With r2SCAN on r2SCAN+rVV10 geometries, we obtain for a surface Ga atom (bonded to 5 O, and to O of the adsorbate; 1.6 Å below the adsorbate-free surface's top heavy atom) beside intact adsorbed acetic acid on pristine β-Ga2O3(010) (adsorbate coverage of 0.73 per nm²) (remark: the surface is metastable, as it has a lower form; at best metastable, as a reacted form is lower; a bond of the surface opens) a net Bader charge of the gallium atom in the ground state of 1.98 e and a final-state partial charge on Ga from Bader analysis, including the charge of the core hole of 2.37 e.
With r²SCAN, we obtain for Ti migration by the vacancy mechanism in NbAl3 in I4/mmm (on Al's site, paired with a vacancy of Al) a QTAIM (Bader) net atomic charge of Ti at the saddle point of 1.07 e, a μ(Ti) at the transition state of 0 Bohr magnetons, a saddle-point relaxation volume of 2.1 Å^3, a closest Ti-Al contact in the saddle-point configuration of 2.73 Å and a closest Ti-Nb contact in the saddle-point configuration of 2.80 Å.
Calculations on the reaction CO* → C* + O* on Al-terminated RuAl(100) precovered with 11.2 CO per nm² (1.07 nm² cell) with rev-vdW-DF2 (remark: this method missed its lab check on clean surfaces' barriers; an adsorbed state may be short-lived; the layer rearranges into a higher form than its reference, and a lower one may exist; the surface itself rearranges) yield a reverse barrier height, Eb,rev, from products at infinite separation on the surface of 1.45 eV.
Calculations on cleavage fracture on (100) planes in Cu3Sn in Pmmn, #59 (D0a structure, axes b < c < a, with a stepped cut in a cell of 4.28 × 9.56 Å) with r2SCAN+rVV10 on r2SCAN geometries (remark: not checked against measurements) yield a relaxed work of separation W_sep for the lowest-energy structure found with r2SCAN (both surfaces combined) of 2.74 J/m².
With r²SCAN, we obtain for ZrO2 with the monoclinic P21/c structure and dual cation substitution by Ge (3.12%) and Sn (3.12%) (unstressed, disorder represented by a single Zr30GeSnO64 quasirandom cell) (remark: not checked against measurements) a smallest pseudocubic lattice constant of 5.148 Å, a median of the three pseudocubic lattice parameters of 5.181 Å and a longest cell edge in the pseudocubic setting of 5.363 Å.
Calculations on the reaction Ni(iPr-dad)2* → Ni(iPr-dad)* + iPr-dad* on Ni/Si-terminated NiSi(111) precovered with 3.9 Cl per nm² (1.54 nm² cell, iPr-dad: 1,4-diisopropyl-1,4-diazabutadiene) with harmonic transition-state theory on RPBE//rev-vdW-DF2 (remark: the search may have missed a lower arrangement of the layer; may be too fast, as any rise to the separated fragments isn't counted) yield a log10 of the reactive sticking probability at 300 °C, assuming no blocking by the layer of -22.7.
With LC-ωPBE-D3(BJ)/SMD//B3LYP-D4, we obtain for the aqueous cleavage of the Si-O bond of Si(GeH3)3-OH (a cluster model of SiGe) by H3PO4 (3 further explicit waters, etchant at 1 mol/L, direct path with no adduct) (remark: this method missed its lab check; the change with temperature is unreliable) a per-bond log10 TST rate (rate in s⁻¹) for 1 M etchant at T = 80 °C of 1.7 and a per-bond log10 TST rate (rate in s⁻¹) for 1 M etchant at T = 160 °C of 1.8.
Calculations on an O atom (bonded to 4 In; 3.83 Å from the defect) at interstitial H (charge -1; as H on metal; nearest metals In at 1.8 Å, Zn at 2.0 Å, In at 2.6 Å, Ga at 3.0 Å and Ga at 3.2 Å) in amorphous InGaZnO_x (In/Ga/Zn molar ratio 4/1/1) with r²SCAN (remark: such values missed their lab check; a learned potential made the glass; usually not the lowest form at this charge) yield an oxygen-17 quadrupolar coupling C_Q of -1.95 MHz and an asymmetry parameter η of the electric field gradient tensor of 0.79.